Computed values

La4BiS7 (space group P-4m2) was studied in SevenNet-0 (machine-learned potential) (remark: without LO-TO splitting), where its highest optical phonon frequency at Γ equals 273 cm-1.